With HSE06, we obtain for a Rh-for-Ca substitution in fluorite calcium fluoride (remark: less sure for a partly filled d or f shell; the host's gap may be too narrow) a (-/2-) defect level above the top of the valence band of 8.26 eV, a (-/2-) defect level below the bottom of the conduction band of 1.19 eV, a (2-/3-) defect level above the top of the valence band of 8.65 eV and a (2-/3-) defect level below the bottom of the conduction band of 0.79 eV.
Calculations on a complex of a Sc-for-Hf substitution and a H interstitial defect in ordered Hf0.5Zr0.5O2 (Pc) (net spin 1 μB at charge +1 and 0 μB at charge 0, in a metastable form at charge +1) with r2SCAN (remark: one charge would lose its carrier to a band; the host also self-traps holes; such energies were too low in their lab check) yield a vertical absorption energy for exciting a valence band electron to the defect at charge +1 of 0.81 eV.
Calculations on the second intermediate in the aqueous cleavage of the Si-Si bond of Si(SiH3)(OH)2-SiH3 (a cluster model of silicon) by F⁻ (4 further explicit waters, etchant at 1 mol/L, associative path; at this point: with the bond broken and a new group on the center) with B3LYP-D4/C-PCM yield an internuclear distance of the scissile Si–Si bond to the leaving group of 4.190 Å, a Si-F bond length (entering group) of 1.630 Å and an angle between the newly formed bond and the leaving-group bond of 115 °.
Calculations on an added Ti atom in a-SiCN:H (H content 21 at.%) (mean over cells' lowest sites) with r2SCAN+rVV10 on r2SCAN geometries (remark: not checked against measurements; the glass is a bond-switching model; the guest binds to a flaw of the glass in some cells) yield a (2+/0) defect level above the top of the valence band of 0.79 eV.
Calculations on the reaction AlCl3* + pyridine(g) → AlCl3(py)* (py = pyridine) at a top Al atom (originally bonded to 3 O) on bare α-Al2O3(0001) (1.37 nm² cell) with ωB97M-V//r2SCAN+rVV10 (remark: not checked against measurements; a state may be metastable) yield a ΔE of ligand uptake of 1.09 eV.
With binary-encounter-Bethe (BEB) theory on Hartree-Fock orbitals with an ωB97M-V threshold, we obtain for gaseous SbCl2(NEtMe) (name: dichloro(ethylmethylamido)antimony) (remark: not checked against measurements) a 70 eV total electron ionisation (EI) cross-section of 20.2 Å², a 100 eV total electron ionisation (EI) cross-section of 19.5 Å², a 200 eV total electron ionisation (EI) cross-section of 15.2 Å², a 500 eV total electron ionisation (EI) cross-section of 8.76 Å² and a 1000 eV total electron ionisation (EI) cross-section of 5.27 Å².
With r2SCAN+rVV10//rev-vdW-DF2, we obtain for Cl loss from adsorbed Al(CH3)2Cl to give Al(CH3)2* and Cl* on the Al/Sc termination of Al3Sc(111) after preadsorption of 4.3 N(CH3)2/nm² (1.16 nm² cell) (remark: the same calculation in rev-vdW-DF2 missed its lab check on clean surfaces' barriers; the surface itself rearranges; the layer rearranges into a higher form than its reference, and a lower one may exist; an adsorbed state may be short-lived; the barrier may be far too high, as the path may not begin at the reactant's lowest pose; a lower path, on which other bonds change too, may exist) an activation energy (E_a) relative to the adsorbed reactant state of 1.41 eV.
With r2SCAN, we obtain for a Zn atom (bonded to 4 O; 3.61 Å from the defect) at interstitial H (charge -1; as H on metal; nearest metals In at 1.7 Å, In at 1.8 Å, In at 2.7 Å, Zn at 3.4 Å and Zn at 3.6 Å) in amorphous oxide of In and Zn in the atomic ratio 5:1 (remark: such values missed their lab check; a learned potential made the glass; usually not the lowest form at this charge) a ⁶⁷Zn NMR quadrupolar coupling parameter C_Q of 30.1 MHz and a quadrupole asymmetry parameter η of 0.71.